Simulation summary

compound & symmetry & case & theory & remark & result \\
\hline
NiCa$_{4}$ & #221 & - & r2SCAN meta-GGA & - & minimum optical phonon frequency ω$_{min}$ at the Γ point (imaginary modes negative) 74.18 cm⁻¹ \\
CuZr$_{2}$B$_{2}$ & #65 & - & HSE06 hybrid DFT & - & calculated E$_{gap}$ 0.00 eV \\
GaCuSiO₄ & Imma, #74 & - & MACE-MPA-0 (machine-learned potential) & - & V/N 10.3 Å^3/atom \\
SnCuLa$_{3}$Se$_{7}$ & #173 & -2.4% biaxial strain in the (0001) plane & DFT (PBEsol) & - & V/N 25.0 Å^3/atom \\
AlAcSrO$_{4}$ & #107 & - & r²SCAN+D4 & - & calculated direct band gap 3.898 eV \\
Ni$_{4}$CaS$_{2}$O$_{6}$ & #164 & - & PBEsol+DMFT & - & largest lasting magnetic moment of any d shell in the paramagnetic regime 0.606 Bohr magnetons; largest unscreened (instantaneous) d-shell local moment 1.281 Bohr magnetons; ratio of the quasiparticle effective mass to the band mass 2.256 \\
SnSi$_{7}$ & #146 & +4.5% biaxial strain in the (0001) plane, other dimensions held & DFT (PBEsol) & - & strain-induced change in total energy 41.19 meV/atom; mean in-plane stress σ$_{∥}$ (positive = tensile) 6.923 GPa \\
Zn$_{2}$ScHf & #225 & - & DFT (PBEsol) & - & minimum optical phonon frequency ω$_{min}$ at the Γ point (imaginary modes negative) 143.3 cm⁻¹; EPC constant λ 0.306; conduction-electron mean free path at 300 K 3.784 nm \\
InLaSe$_{2}$ & #11 & - & DFT (PBEsol) & without LO-TO splitting & highest-frequency Γ mode without LO–TO splitting 189 cm⁻¹ \\
Ta3NbHf2C6 & P3m1 & - & PET-OMAD-S (machine-learned potential) & - & polycrystalline shear modulus in the Voigt-Reuss-Hill approximation 165.6 GPa; Young's modulus E in the Hill approximation 413.9 GPa; stiffness matrix element C11 485.5 GPa; stiffness matrix element C12 151.4 GPa; stiffness matrix element C13 191.7 GPa; stiffness matrix element C33 441.1 GPa \\
CdCsP & #194 & - & PET-OMAD-S (machine-learned potential) & - & incompressibility 26 GPa \\
LaKSe$_{2}$ & #194 & - & DFT-LDA & - & polycrystalline shear modulus in the Voigt-Reuss-Hill approximation 21.57 GPa; Young's modulus E in the Hill approximation 54.49 GPa; stiffness matrix element C11 72.88 GPa; stiffness matrix element C12 26.74 GPa; stiffness matrix element C13 23.15 GPa \\